{"compound": "GaVO4 (gallium orthovanadate)", "space_group": "Cmcm", "system": "uniaxial ε_[100] = +1.5%, ε_⊥ = 0", "method": "DD-RSH-CAM", "calculated energy gap [eV]": 6.26}
{"compound": "ordered GaSb0.5P0.5", "space_group": "Pmc2_1", "method": "evGW0@r²SCAN", "calculated energy gap [eV]": 1.03}
{"compound": "C3H6N2S", "space_group": "P2_1/c", "system": "at a pressure of 2 GPa", "method": "MS1", "calculated energy gap [eV]": 3.98}
{"compound": "InB6N4As3", "space_group": "Imm2", "method": "TPSS", "calculated energy gap [eV]": 0.00}